Simulation summary

Task: estimate the HSE06+D3 result for Cs₄BiBr₃ in Imma.
Answer: ΔEf -1.62 eV per atom

Q: What does r2SCAN+U give for KSrMo₂O₆ in I4̄m2?
A: The largest atom-resolved magnetic moment is 0.99 Bohr magnetons, the volume magnetization μ0M is 0.00 T and the ferromagnetic stabilization energy relative to the lowest competing magnetic order is -57.7 meV per magnetic atom.

Q: What does r²SCAN give for Li3Cr2MoO6 in C2/m?
A: The mass density is 4.85 g/cc, the energy relative to competing phases is 66 meV atom⁻¹ and the E_coh is 5.12 eV per atom.

Q: What does r²SCAN give for Hf2Ti2SbAs in P4mm?
A: The ΔEf is -0.77 eV per atom.

Q: What does r²SCAN give for Na2MnF4 in P1?
A: The mass density is 3.25 g/cc, the energy relative to competing phases is 30 meV atom⁻¹ and the E_coh is 4.18 eV per atom.

Task: estimate the r²SCAN result for CaCu₂SiS₄ in Pmn2₁.
Answer: mass density 3.38 g/cc, energy relative to competing phases 41 meV atom⁻¹ and E_coh 4.30 eV per atom

Task: estimate the r²SCAN result for CoNiAs in P4/nmm (ISPIN = 1).
Answer: ΔEf -0.10 eV per atom

Task: estimate the r²SCAN result for V4C2N in P4122.
Answer: cell volume per atom 9.8 Å3/atom

Q: What does r²SCAN give for Zr₂Re₃Co in R3̄m?
A: The cell volume per atom is 16.6 Å3/atom.

Q: What does r2SCAN+U give for SnV₂TcO₈ in C2/m?
A: The ΔEf is -2.15 eV per atom.

Q: What does GGA-PBEsol give for Ag₅Pb₂O₆ in P3̄1m?
A: The magnetic moment per atom is 0.00 μ_B/atom.

Q: What does r2SCAN+U give for potassium tetrafluoromanganate(III) (KMnF₄) in P2₁/c (element: K)?
A: The calculated bandgap after full potassium extraction is 1.43 eV.

Q: What does r²SCAN give for TmBiO3 in R3c?
A: The mass density is 9.27 g/cc and the energy relative to competing phases is 40 meV atom⁻¹.

Task: estimate the r2SCAN+rVV10 result for Rb₄RaU₃O₁₂ in Cm (ISPIN = 1).
Answer: modulus of rigidity (G) 23.2 GPa and elastic modulus (E) 62.4 GPa

Q: What does r2SCANh give for BaAl2GeS6 in P1?
A: The calculated minimum direct energy gap is 4.04 eV, the mass density is 3.23 g/cc and the energy relative to competing phases is 7 meV atom⁻¹.

Q: What does r2SCAN+rVV10 give for NaSn₂Cl₅ in I4/mcm?
A: The mass density is 3.57 g/cc and the E_coh is 3.23 eV per atom.